First-principles data

formula; symmetry; theory; computed band gap E_g [eV]
Pd₂InSb; P4/mmm, tetragonal; DFT (PBE); 0.00